Calculated properties

- CaLaPd4Ga2 [P-6m2]: r2SCAN 3d-projected local density of states at the Fermi level per eV per calcium atom 0.27, 5d-projected local density of states at the Fermi level per eV per lanthanum atom 0.74, 4f-projected local density of states at the Fermi level per eV per lanthanum atom 0.076, 4d-projected local density of states at the Fermi level per eV per palladium atom 0.18, 4s-projected local density of states at the Fermi level per eV per gallium atom 0.052, 4p-projected local density of states at the Fermi level per eV per gallium atom 0.61
- BaSrNi2 [Amm2]: r2SCAN 5d-projected local density of states at the Fermi level per eV per barium atom 0.38, 4d-projected local density of states at the Fermi level per eV per strontium atom 0.27, 3d-projected local density of states at the Fermi level per eV per nickel atom 0.50
- BiNiAs [Pmn2$_{1}$]: r2SCAN 3d-projected local density of states at the Fermi level per eV per nickel atom 0.52, 6s-projected local density of states at the Fermi level per eV per bismuth atom 0.054, 6p-projected local density of states at the Fermi level per eV per bismuth atom 0.32, 4s-projected local density of states at the Fermi level per eV per arsenic atom 0.052, 4p-projected local density of states at the Fermi level per eV per arsenic atom 0.41
- BaAu6Sn4 [P-6]: r2SCAN 5d-projected local density of states at the Fermi level per eV per barium atom 0.29, 5d-projected local density of states at the Fermi level per eV per gold atom 0.072, 5s-projected local density of states at the Fermi level per eV per tin atom 0.079, 5p-projected local density of states at the Fermi level per eV per tin atom 0.41
- Cu$_{7}$Ni [Fm$\bar{3}$m]: r2SCAN 3d-projected local density of states at the Fermi level per eV per nickel atom 0.52, 3d-projected local density of states at the Fermi level per eV per copper atom 0.099
- ZnPtCaGe$_{2}$ [I$\bar{4}$m2]: r2SCAN 3d-projected local density of states at the Fermi level per eV per calcium atom 0.27, 5d-projected local density of states at the Fermi level per eV per platinum atom 0.32, 3d-projected local density of states at the Fermi level per eV per zinc atom 0.016, 4s-projected local density of states at the Fermi level per eV per germanium atom 0.039, 4p-projected local density of states at the Fermi level per eV per germanium atom 0.35
- GaPtNiSc [P$\bar{3}$m1]: r2SCAN 3d-projected local density of states at the Fermi level per eV per scandium atom 0.61, 3d-projected local density of states at the Fermi level per eV per nickel atom 0.54, 5d-projected local density of states at the Fermi level per eV per platinum atom 0.17, 4s-projected local density of states at the Fermi level per eV per gallium atom 0.037, 4p-projected local density of states at the Fermi level per eV per gallium atom 0.63
- GaIn$_{3}$Pt$_{2}$Sc$_{2}$ [Cm]: r2SCAN 3d-projected local density of states at the Fermi level per eV per scandium atom 0.73, 5d-projected local density of states at the Fermi level per eV per platinum atom 0.15, 5s-projected local density of states at the Fermi level per eV per indium atom 0.022, 5p-projected local density of states at the Fermi level per eV per indium atom 0.25, 4s-projected local density of states at the Fermi level per eV per gallium atom 0.027, 4p-projected local density of states at the Fermi level per eV per gallium atom 0.22
- Co$_{3}$ScSi$_{2}$ [C2/m]: r2SCAN 3d-projected local density of states at the Fermi level per eV per scandium atom 0.39, 3d-projected local density of states at the Fermi level per eV per cobalt atom 0.52, 3p-projected local density of states at the Fermi level per eV per silicon atom 0.18
- GaZnBa$_{2}$ [P2$_{1}$/m]: r2SCAN 5d-projected local density of states at the Fermi level per eV per barium atom 0.96, 3d-projected local density of states at the Fermi level per eV per zinc atom 0.010, 4s-projected local density of states at the Fermi level per eV per gallium atom 0.022, 4p-projected local density of states at the Fermi level per eV per gallium atom 0.47
- Ba2PdCuP2 [P-6m2]: r2SCAN 5d-projected local density of states at the Fermi level per eV per barium atom 0.10, 4d-projected local density of states at the Fermi level per eV per palladium atom 0.23, 3d-projected local density of states at the Fermi level per eV per copper atom 0.16, 3p-projected local density of states at the Fermi level per eV per phosphorus atom 0.32
- Ga$_{2}$InMg$_{8}$ [P$\bar{1}$]: r2SCAN 5s-projected local density of states at the Fermi level per eV per indium atom 0.090, 5p-projected local density of states at the Fermi level per eV per indium atom 0.41, 4s-projected local density of states at the Fermi level per eV per gallium atom 0.075, 4p-projected local density of states at the Fermi level per eV per gallium atom 0.45
- Pt$_{2}$Sc$_{2}$GeSi$_{3}$ [Cm]: r2SCAN 3d-projected local density of states at the Fermi level per eV per scandium atom 0.42, 5d-projected local density of states at the Fermi level per eV per platinum atom 0.16, 4s-projected local density of states at the Fermi level per eV per germanium atom 0.019, 4p-projected local density of states at the Fermi level per eV per germanium atom 0.17, 3p-projected local density of states at the Fermi level per eV per silicon atom 0.13
- ZnRu$_{2}$Y$_{2}$ [C2/c]: r2SCAN 4d-projected local density of states at the Fermi level per eV per yttrium atom 0.46, 4d-projected local density of states at the Fermi level per eV per ruthenium atom 0.77, 3d-projected local density of states at the Fermi level per eV per zinc atom 0.019
- Y5Au4Al [P4/mmm]: r2SCAN 4d-projected local density of states at the Fermi level per eV per yttrium atom 0.65, 5d-projected local density of states at the Fermi level per eV per gold atom 0.081, 3p-projected local density of states at the Fermi level per eV per aluminum atom 0.29
- Ga$_{2}$Cu$_{2}$PdLa [Cmmm]: r2SCAN 5d-projected local density of states at the Fermi level per eV per lanthanum atom 1.17, 4f-projected local density of states at the Fermi level per eV per lanthanum atom 0.080, 4d-projected local density of states at the Fermi level per eV per palladium atom 0.27, 3d-projected local density of states at the Fermi level per eV per copper atom 0.13, 4s-projected local density of states at the Fermi level per eV per gallium atom 0.059, 4p-projected local density of states at the Fermi level per eV per gallium atom 0.38